Computed values

Formula  System  Theory  Result
layered hexagonal Al<sub>0.83</sub>Sc<sub>0.17</sub>N alloyed with Gd (16.7% of the cation sublattice), flat layers imposed  fully relaxed, single Al<sub>32</sub>Sc<sub>8</sub>Gd<sub>8</sub>N<sub>48</sub> SQS  r2SCAN+rVV10  mean Bader net atomic charge on aluminum 2.50 e; mean Bader net atomic charge on gadolinium 1.85 e; mean Bader net atomic charge on scandium 1.89 e; mean Bader net atomic charge on nitrogen -2.29 e
layered hexagonal AlN alloyed with Sc (16.7% of the cation sublattice), flat layers imposed  film constrained in plane to the (0001) net of the wurtzite phase, equibiaxial strain -2%, alloy modeled by one Al<sub>40</sub>Sc<sub>8</sub>N<sub>48</sub> SQS  r2SCAN+rVV10  mean Bader net atomic charge on aluminum 2.52 e; mean Bader net atomic charge on scandium 1.84 e; mean Bader net atomic charge on nitrogen -2.41 e
wurtzite AlN alloyed with Y at 8.33% of the cation sites  (0001) film, 0% epitaxial strain, one Al<sub>44</sub>Y<sub>4</sub>N<sub>48</sub> SQS supercell  r2SCAN+rVV10  mean Bader net atomic charge on aluminum 2.50 e; mean Bader net atomic charge on yttrium 1.97 e; mean Bader net atomic charge on nitrogen -2.45 e
layered hexagonal Al<sub>0.75</sub>Sc<sub>0.25</sub>N alloyed with B (8.33% of the cation sublattice), flat layers imposed  film constrained in plane to the (0001) net of the wurtzite phase, equibiaxial strain +3%, alloy modeled by one Al<sub>32</sub>Sc<sub>12</sub>B<sub>4</sub>N<sub>48</sub> SQS  r2SCAN+rVV10  mean Bader net atomic charge on aluminum 2.51 e; mean Bader net atomic charge on boron 2.23 e; mean Bader net atomic charge on scandium 1.88 e; mean Bader net atomic charge on nitrogen -2.33 e
wurtzite Al<sub>0.75</sub>Sc<sub>0.25</sub>N alloyed with La at 16.7% of the cation sites  (0001) film, 0% epitaxial strain, one Al<sub>28</sub>Sc<sub>12</sub>La<sub>8</sub>N<sub>48</sub> SQS supercell  r2SCAN+rVV10  mean Bader net atomic charge on aluminum 2.48 e; mean Bader net atomic charge on lanthanum 1.80 e; mean Bader net atomic charge on scandium 1.88 e; mean Bader net atomic charge on nitrogen -2.21 e
Pca2₁ HfO<sub>2</sub> with 6.25% Al on cation sites, compensated by vacancies on 1.56% of O sites  ε<sub>xx</sub> = ε<sub>yy</sub> = 0% referred to the polar phase's (001) plane, this phase's own lowest-energy orientation, one SQS realization, Hf<sub>30</sub>Al<sub>2</sub>O<sub>63</sub>  r2SCAN+rVV10  mean Bader net atomic charge on aluminum 2.59 e; mean Bader net atomic charge on hafnium 2.73 e; mean Bader net atomic charge on oxygen -1.38 e
planar-constrained hexagonal h-AlN with 4.17% of the cations replaced by Li and 4.17% by V  fully relaxed, single Al<sub>44</sub>Li<sub>2</sub>V<sub>2</sub>N<sub>48</sub> SQS  r2SCAN+rVV10  mean Bader net atomic charge on aluminum 2.53 e; mean Bader net atomic charge on lithium 0.87 e; mean Bader net atomic charge on vanadium 2.04 e; mean Bader net atomic charge on nitrogen -2.44 e
polar orthorhombic Hf<sub>0.5</sub>Zr<sub>0.5</sub>O<sub>2</sub> (space group Pca2_1) with 12.5% of the cations replaced by Al and 6.25% by W  fully relaxed, single Hf<sub>13</sub>Zr<sub>13</sub>Al<sub>4</sub>W<sub>2</sub>O<sub>64</sub> SQS  r2SCAN+rVV10  mean Bader net atomic charge on aluminum 2.60 e; mean Bader net atomic charge on hafnium 2.73 e; mean Bader net atomic charge on zirconium 2.69 e; mean Bader net atomic charge on tungsten 3.12 e; mean Bader net atomic charge on oxygen -1.36 e
AlN (wurtzite), B content 16.7% of all cation sites, B in alternate (0001) layers only  Al<sub>40</sub>B<sub>8</sub>N<sub>48</sub> supercell, zero stress  r2SCAN+rVV10  mean Bader net atomic charge on aluminum 2.50 e; mean Bader net atomic charge on boron 2.21 e; mean Bader net atomic charge on nitrogen -2.45 e
zinc blende Al0.75Sc0.25N with Ca on 4.17% of the cation sites and Zr on 4.17% of the cation sites  stress-free, one quasi-random Al32Sc12Zr2Ca2N48 cell  r2SCAN+rVV10  mean Bader net atomic charge on aluminum 2.48 e; mean Bader net atomic charge on scandium 1.86 e; mean Bader net atomic charge on calcium 1.41 e; mean Bader net atomic charge on zirconium 2.27 e; mean Bader net atomic charge on nitrogen -2.27 e
wurtzite Al<sub>0.67</sub>Sc<sub>0.33</sub>N alloyed with B at 8.33% of the cation sites  (0001) film, +3% epitaxial strain, one Al<sub>28</sub>Sc<sub>16</sub>B<sub>4</sub>N<sub>48</sub> SQS supercell  r2SCAN+rVV10  mean Bader net atomic charge on aluminum 2.49 e; mean Bader net atomic charge on scandium 1.90 e; mean Bader net atomic charge on boron 2.24 e; mean Bader net atomic charge on nitrogen -2.27 e
wurtzite-type AlN with calcium substituted on 16.7% and titanium on 16.7% of the cation sites  (0001) film, +2% epitaxial strain, one Al<sub>32</sub>Ca<sub>8</sub>Ti<sub>8</sub>N<sub>48</sub> SQS supercell  r2SCAN+rVV10  mean Bader net atomic charge on aluminum 2.48 e; mean Bader net atomic charge on calcium 1.44 e; mean Bader net atomic charge on titanium 2.02 e; mean Bader net atomic charge on nitrogen -2.23 e